Computed values

1. intermetallic Mg₄MnCdTl in P1̄, No. 2: DFT-PBE calculated k-mesh bandgap (can be wider than the actual bandgap, values under 0.1 eV given as 0) 0.00 eV
2. magnesium manganese oxide (MgMn₄O₅) in P3m1, No. 156: PBE+U calculated k-mesh bandgap (can be wider than the actual bandgap, values under 0.1 eV given as 0) 0.11 eV
3. intermetallic LaMnNi₄Sn in P6₃/mmc, No. 194: DFT-PBE calculated k-mesh bandgap (can be wider than the actual bandgap, values under 0.1 eV given as 0) 0.00 eV
4. lead manganese fluoride (PbMnF₄) in I4₁/a, No. 88: DFT (r2SCAN) calculated k-mesh bandgap (can be wider than the actual bandgap, values under 0.1 eV given as 0) 3.83 eV
5. strontium nickel oxide (SrNi₂O₃) in Pmmn, No. 59: PBE+U calculated k-mesh bandgap (can be wider than the actual bandgap, values under 0.1 eV given as 0) 1.79 eV
6. copper nickel titanium fluoride (CuNiTi₂F₁₁) in C2/m, No. 12: DFT (r2SCAN) calculated k-mesh bandgap (can be wider than the actual bandgap, values under 0.1 eV given as 0) 0.36 eV
7. Sr3Co2Au6Sn3 in C2/m: DFT-PBE calculated k-mesh bandgap (can be wider than the actual bandgap, values under 0.1 eV given as 0) 0.00 eV
8. cubic quadruple perovskite Mn₇NdO₁₂: DFT (r2SCAN) (remark: 4f levels left out) calculated k-mesh bandgap (can be wider than the actual bandgap, values under 0.1 eV given as 0) 0.00 eV
9. sodium silver cobalt oxide (Na₂AgCoO₃) in P1̄, No. 2: DFT (r2SCAN) calculated k-mesh bandgap (can be wider than the actual bandgap, values under 0.1 eV given as 0) 0.78 eV
10. potassium cobalt vanadium oxide (KCoVO₄) in Pnma, No. 62: DFT (r2SCAN) calculated k-mesh bandgap (can be wider than the actual bandgap, values under 0.1 eV given as 0) 1.45 eV
11. As₂CoP₂ in P2₁/c, No. 14: DFT-PBE calculated k-mesh bandgap (can be wider than the actual bandgap, values under 0.1 eV given as 0) 0.00 eV
12. molybdenum nickel carbide (Mo₃Ni₂C) in P4₁32, No. 213: DFT-PBE calculated k-mesh bandgap (can be wider than the actual bandgap, values under 0.1 eV given as 0) 0.00 eV